First-principles data

[r²SCAN+rVV10] FrAs2 (C2/m): V/N = 35 Å3/atom